compound	space group	method	result
MoAl2O6	P42/mnm	DFT (r2SCAN)	net magnetization 0.00 μB per atom
ordered Mg0.75Hg0.25O(010) surface	Pmn21	the study of adsorption in HSE06 (starting from r²SCAN's structures)	energy of hydrogen adsorption with the Heyd–Scuseria–Ernzerhof (HSE06) functional -1.04 eV